According to RPBE on r²SCAN geometries, interstitial Cr in Zr (P63/mmc) has a magnetic moment of Cr of 0 μB.
According to RPBE on r²SCAN geometries, diffusion of interstitial chromium in pentatitanium trisilicide (P63/mcm, #193) has a magnetic moment of Cr (at the transition state) of 0 μB.
According to RPBE on r²SCAN geometries, chromium diffusion via vacancies in titanium diboride (P6/mmm, #191) (replacing titanium, with a titanium-site vacancy as its partner) has a magnetic moment of Cr (at the transition state) of 0 μB.
At the r²SCAN level, an additional atom of chromium in ruthenium monosilicide (Pm-3m, #221) (on a Si site, having kicked out the Si atom) shows a magnetic moment of Cr of 2.78 μB, a relaxation volume of 25.6 Å³, a shortest Cr-Ru distance of 2.60 Å and a shortest Cr-Si distance of 2.63 Å.